Calculated properties

Crystal & System & Method & Remark & log10 of the equilibrium site occupancy (fraction of sites) by the intact molecule at 250 °C, neglecting reactions \\
\hline
pristine W(110) & dimethylbis(methylcyclopentadienyl)hafnium adsorbed on a full inhibitor layer of aniline (bound by aniline → C6H6N* + ½ H2; 2.7 per nm²), surface cell area 1.48 nm², p = 10 Pa & transition-state theory on rev-vdW-DF2//r²SCAN+rVV10 & not checked against measurements; with estimated vibrations & -8.1 \\